Formula	System	Theory	Remark	Adsorption energy for molecular (undissociated) adsorption, negative if favorable [eV]
(110)-oriented Mo with a (2×1) superstructure of O in threefold hollows (one O per two surface Mo atoms)	HfCl4 adsorbed on a full inhibitor layer of butanethiol (bound by BuSH → C4H9S* + ½ H2; 5.0 per nm²), 1.82 nm² cell	optB88-vdW//r2SCAN+rVV10	not checked against measurements	-0.64